According to r2SCAN with half a core hole, an O atom (neighbours Ga at 1.80 Å (which has 4 O), Zn at 1.99 Å (4 O), In at 2.16 Å (6 O)) in amorphous InGaZnO4 generated with a cooling rate of 3 K/ps (defect-free, melt-quenched sample 2, broadened by 1 eV, energy scale aligned to the experimental peak of ZnO) (remark: such values missed their lab check; a learned potential made the glass) has an O K-edge XANES onset energy at σ = 0.25 Mb of 532.16 eV, a center of gravity of the O K-edge absorption from 528 to 548 eV of 538.80 eV, an energy position of peak 1 of 3 in the O K-edge X-ray absorption near-edge structure of 534.9 eV, a photon energy of O K-edge absorption peak 2 of 3 of 537.6 eV and an E_peak (O K-edge absorption, peak 3 of 3) of 546.3 eV.